With r2SCAN meta-GGA, we obtain for ordered Hf0.5Zr0.25Ti0.25Si (space group Pm) a volume per atom of 16.6 Å³/atom.